DFT results

intermediate that forms as HCl cleaves the Ge–O bond of an aqueous GeH2(SiH3)-OH cluster representing SiGe, 3 further explicit waters, etchant at 1 mol/L, its parts already together, associative path; at this point: adduct by B3LYP-D4/C-PCM => distance between the central Ge and the leaving O 2.347 Å, new-bond length d(Ge–Cl) 2.406 Å, angle of the new bond relative to the bond to the leaving group 178 °
fourth transition state in the aqueous cleavage of the Ge-O bond of GeF3-OSiH3 (a cluster model of SiGe's oxide) by HF with H3O⁺, 3 further explicit waters, etchant at 1 mol/L, its parts already together, associative path; at this point: Ge-O breaks by B3LYP-D4/C-PCM (remark: the vibrations don't confirm a saddle) => distance between the central Ge and the leaving O 3.182 Å, modulus of the imaginary frequency ω_i 28 cm⁻¹
solute GeH(GeH3)2-OH in liquid H2O, starting species, no attack yet on the dash-marked bond by B3LYP-D4/C-PCM => distance between the central Ge and the leaving O 1.845 Å
third transition state in the aqueous cleavage of the Ge-O bond of Ge(OH)2F-OSiH3 (a cluster model of SiGe's oxide) by HF with H3O⁺, 3 further explicit waters, etchant at 1 mol/L, its parts already together, associative path; at this point: Ge-O forms and H transfer by B3LYP-D4/C-PCM => distance between the central Ge and the leaving O 1.773 Å, modulus of the imaginary frequency ω_i 79 cm⁻¹, Ge-O distance (forming bond) 2.816 Å, forming bond–leaving group bond angle 176 °
second intermediate in the aqueous cleavage of the Ge-O bond of Ge(OH)3-OSiH3 (a cluster model of SiGe's oxide) by water, 3 further explicit waters, in pure water, associative path; at this point: adduct by B3LYP-D4/C-PCM => distance between the central Ge and the leaving O 1.881 Å
second saddle point along the reaction coordinate for Ge–O cleavage by HF2⁻ in water (SiGe modeled as a GeH2(SiH3)-OH cluster), 3 further explicit waters, etchant at 1 mol/L, associative path; at this point: 2 H transfers by B3LYP-D4/C-PCM => distance between the central Ge and the leaving O 2.023 Å, modulus of the imaginary frequency ω_i 352 cm⁻¹
first intermediate in the aqueous cleavage of the Ge-O bond of Ge(OH)2F-OSiH3 (a cluster model of SiGe's oxide) by HF2⁻, 3 further explicit waters, etchant at 1 mol/L, associative path; at this point: adduct by B3LYP-D4/C-PCM => distance between the central Ge and the leaving O 1.787 Å
intermediate in the aqueous cleavage of the Ge-O bond of GeH3-OH by H2O2 (keeping its O-O bond), 3 further explicit waters, etchant at 1 mol/L, associative path; at this point: adduct by B3LYP-D4/C-PCM => distance between the central Ge and the leaving O 2.488 Å
the first transition state in the aqueous cleavage of the Ge-O bond of GeH3-OH by HF, 3 further explicit waters, etchant at 1 mol/L, associative path; at this point: Ge-F forms and 2 H transfers by B3LYP-D4/C-PCM => distance between the central Ge and the leaving O 1.938 Å, modulus of the imaginary frequency ω_i 181 cm⁻¹, Ge-F distance (forming bond) 2.196 Å, forming bond–leaving group bond angle 172 °
transition state in the aqueous cleavage of the Ge-O bond of Ge(GeH3)3-OH (a cluster model of germanium) by HCl, 3 further explicit waters, etchant at 1 mol/L, its parts already together, direct path with no adduct; at this point: Ge-Cl forms, Ge-O breaks and 2 H transfers by B3LYP-D4/C-PCM => distance between the central Ge and the leaving O 1.923 Å, modulus of the imaginary frequency ω_i 531 cm⁻¹, Ge-Cl distance (forming bond) 3.077 Å, forming bond–leaving group bond angle 170 °
fourth transition state in the aqueous cleavage of the Ge-O bond of Ge(OH)F2-OGe(OH)3 (a cluster model of GeO2) by HF with H3O⁺, 3 further explicit waters, etchant at 1 mol/L, its parts already together, associative path; at this point: Ge-O breaks and H transfer by B3LYP-D4/C-PCM => distance between the central Ge and the leaving O 2.887 Å, modulus of the imaginary frequency ω_i 44 cm⁻¹
second intermediate of Ge-O bond breaking in the aqueous etching of GeO2 by H3PO4 (modeled with the GeCl3-OGeH3 cluster), 3 further explicit waters, etchant at 1 mol/L, associative path; at this point: adduct by B3LYP-D4/C-PCM => distance between the central Ge and the leaving O 1.975 Å
gaseous GeO⁻, doublet, anion of: germanium monoxide by ωB97X-D3(BJ) => interatomic distance d(Ge-O) 1.677 Å
intermediate in the aqueous cleavage of the Ge-O bond of GeH2(SiH3)-OH (a cluster model of SiGe) by acid hydrolysis with H3O⁺, 3 further explicit waters, etchant at 1 mol/L, associative path; at this point: adduct by B3LYP-D4/C-PCM => distance between the central Ge and the leaving O 2.467 Å
first transition state in the aqueous cleavage of the Ge-O bond of Ge(OH)3-OGe(OH)3 (a cluster model of GeO2) by H2O2 (keeping its O-O bond), 3 further explicit waters, etchant at 1 mol/L, associative path; at this point: Ge-O forms and H transfer by B3LYP-D4/C-PCM => distance between the central Ge and the leaving O 1.802 Å, modulus of the imaginary frequency ω_i 475 cm⁻¹, Ge-O distance (forming bond) 2.067 Å, forming bond–leaving group bond angle 88 °
first transition state in the aqueous cleavage of the Ge-O bond of GeH2(GeH3)-OH (a cluster model of germanium) by H3PO4, 3 further explicit waters, etchant at 1 mol/L, associative path; at this point: Ge-O forms and H transfer by B3LYP-D4/C-PCM => distance between the central Ge and the leaving O 1.955 Å, modulus of the imaginary frequency ω_i 274 cm⁻¹, Ge-O distance (forming bond) 2.458 Å, forming bond–leaving group bond angle 172 °
the seventh transition state in the aqueous cleavage of the Ge-O bond of GeCl3-OGeH3 (a cluster model of GeO2) by H2O2 (keeping its O-O bond), 3 further explicit waters, etchant at 1 mol/L, associative path; at this point: Ge-O breaks by B3LYP-D4/C-PCM => distance between the central Ge and the leaving O 3.326 Å, modulus of the imaginary frequency ω_i 42 cm⁻¹
INT2 structure on the aqueous-phase pathway for Ge–O scission of GeH2(SiH3)-OH (a molecular model of SiGe) by the HF2⁻ anion, 3 further explicit waters, etchant at 1 mol/L, associative path; at this point: adduct by B3LYP-D4/C-PCM => distance between the central Ge and the leaving O 2.375 Å, new-bond length d(Ge–F) 1.890 Å, angle of the new bond relative to the bond to the leaving group 175 °
third transition state in the aqueous cleavage of the Ge-O bond of Ge(OH)2F-OSiH3 (a cluster model of SiGe's oxide) by HF, 3 further explicit waters, etchant at 1 mol/L, associative path; at this point: 2 H transfers by B3LYP-D4/C-PCM => distance between the central Ge and the leaving O 1.880 Å, modulus of the imaginary frequency ω_i 415 cm⁻¹
second intermediate in the aqueous cleavage of the Ge-O bond of Ge(OH)3-OSiH3 (a cluster model of SiGe's oxide) by NH3, 3 further explicit waters, etchant at 1 mol/L, associative path; at this point: adduct by B3LYP-D4/C-PCM => distance between the central Ge and the leaving O 1.859 Å, new-bond length d(Ge–N) 2.058 Å, angle of the new bond relative to the bond to the leaving group 88 °
second intermediate of Ge-O bond breaking in the aqueous etching of GeO2 by H2SO4 (modeled with the Ge(OH)3-OGe(OH)3 cluster), 3 further explicit waters, etchant at 1 mol/L, its parts already together, associative path; at this point: adduct by B3LYP-D4/C-PCM => distance between the central Ge and the leaving O 1.961 Å
the sixth transition state in the aqueous cleavage of the Ge-O bond of Ge(OH)F2-OGe(OH)3 (a cluster model of GeO2) by OH⁻, 3 further explicit waters, etchant at 1 mol/L, associative path; at this point: Ge-O breaks by B3LYP-D4/C-PCM => distance between the central Ge and the leaving O 2.860 Å, modulus of the imaginary frequency ω_i 33 cm⁻¹
second transition state in the aqueous cleavage of the Ge-O bond of Ge(OH)3-OH by H3PO4, 3 further explicit waters, etchant at 1 mol/L, associative path; at this point: Ge-O breaks by B3LYP-D4/C-PCM => distance between the central Ge and the leaving O 2.669 Å, modulus of the imaginary frequency ω_i 61 cm⁻¹
third intermediate in the aqueous cleavage of the Ge-O bond of Ge(OH)3-OGe(OH)3 (a cluster model of GeO2) by water, 3 further explicit waters, in pure water, associative path; at this point: adduct by B3LYP-D4/C-PCM => distance between the central Ge and the leaving O 2.088 Å
the fifth transition state in the aqueous cleavage of the Ge-O bond of GeF3-OGe(OH)3 (a cluster model of GeO2) by HF, 3 further explicit waters, etchant at 1 mol/L, associative path; at this point: Ge-O breaks by B3LYP-D4/C-PCM => distance between the central Ge and the leaving O 3.053 Å, modulus of the imaginary frequency ω_i 65 cm⁻¹
second intermediate of Ge-O bond breaking in the aqueous etching of GeO2 by H3PO4 (modeled with the GeCl(OH)2-OGeH3 cluster), 3 further explicit waters, etchant at 1 mol/L, associative path; at this point: adduct by B3LYP-D4/C-PCM => distance between the central Ge and the leaving O 1.986 Å
first intermediate in the aqueous cleavage of the Ge-O bond of Ge(OH)3-OSiH3 (a cluster model of SiGe's oxide) by NH3, 3 further explicit waters, etchant at 1 mol/L, associative path; at this point: adduct by B3LYP-D4/C-PCM => distance between the central Ge and the leaving O 1.862 Å, new-bond length d(Ge–N) 2.083 Å, angle of the new bond relative to the bond to the leaving group 175 °
third transition state in the aqueous cleavage of the Ge-O bond of Ge(OH)3-OSiH3 (a cluster model of SiGe's oxide) by HF2⁻ with NH4⁺, 3 further explicit waters, etchant at 1 mol/L, its parts already together, associative path; at this point: Ge-O breaks by B3LYP-D4/C-PCM (remark: the vibrations don't confirm a saddle) => distance between the central Ge and the leaving O 2.799 Å, modulus of the imaginary frequency ω_i 21 cm⁻¹
first intermediate in the aqueous cleavage of the Ge-O bond of Ge(OH)2F-OSiH3 (a cluster model of SiGe's oxide) by water, 3 further explicit waters, in pure water, associative path; at this point: adduct by B3LYP-D4/C-PCM => distance between the central Ge and the leaving O 1.783 Å
second transition state in the aqueous cleavage of the Ge-O bond of GeCl2(OH)-OGeH3 (a cluster model of GeO2) by H2O2 (keeping its O-O bond), 3 further explicit waters, etchant at 1 mol/L, associative path; at this point: H transfer by B3LYP-D4/C-PCM => distance between the central Ge and the leaving O 1.881 Å, modulus of the imaginary frequency ω_i 561 cm⁻¹
first TS on the Ge–O cleavage pathway for F⁻ attack on the GeO2 model cluster GeCl3-OGeH3 in aqueous solution, 3 further explicit waters, etchant at 1 mol/L, associative path; at this point: Ge-F forms by B3LYP-D4/C-PCM => distance between the central Ge and the leaving O 1.733 Å, modulus of the imaginary frequency ω_i 48 cm⁻¹, Ge-F distance (forming bond) 3.102 Å, forming bond–leaving group bond angle 73 °
first intermediate in the aqueous cleavage of the Ge-O bond of Ge(OH)3-OGe(OH)3 (a cluster model of GeO2) by water, 3 further explicit waters, in pure water, associative path; at this point: adduct by B3LYP-D4/C-PCM => distance between the central Ge and the leaving O 1.793 Å